Within r2SCAN+SOC, the (0001) face of Pt₃Sn intermetallic [P6₃/mmc, No. 194] (9.2 Å film) is found to have a density of states within about 0.2 eV of the Fermi level of 0.649 states/eV per atom.
Within DFT (r2SCAN), the (100) face of Pt₂CuZn intermetallic [I4/mmm, No. 139] (5.9 Å film) is found to have a density of states within about 0.2 eV of the Fermi level of 0.469 states/eV per atom.
The (100) face of VFePtPd intermetallic [I4̄m2, No. 119] (5.6 Å film) was studied in DFT-PBEsol (remark: doubtful), where its density of states within about 0.2 eV of the Fermi level equals 1.251 states/eV per atom, its spin polarisation near the Fermi level equals -49.33 % and its largest spin moment on one atom equals 2.834 μB.
The (101̄0) face of PdZn₅ intermetallic [P6̄2m, No. 189] (16.3 Å film) was studied in DFT (r2SCAN), where its density of states within about 0.2 eV of the Fermi level equals 0.197 states/eV per atom.
The (101) surface of Mg4Sc5Rh [P4/mmm] (9.6 Å film) was studied in MGGAC (remark: doubtful), where its density of states within about 0.2 eV of the Fermi level equals 1.033 states/eV per atom.
IrRh [Pmmn] was studied in DFT-PBEsol, where its density of states within about 0.2 eV of the Fermi level equals 1.071 states/eV per atom.
Within DFT (r2SCAN), the (110) surface of MgSc3Fe2 [P4/mmm] (6.6 Å film) is found to have a density of states within about 0.2 eV of the Fermi level of 0.934 states/eV per atom, a spin polarisation near the Fermi level of -34.42 % and a largest spin moment on one atom of 2.752 μB.
Within DFT-PBEsol, the (001) face of CaSn₂Bi₂ intermetallic [Cmcm, No. 63] (4.6 Å film) is found to have a density of states within about 0.2 eV of the Fermi level of 0.444 states/eV per atom.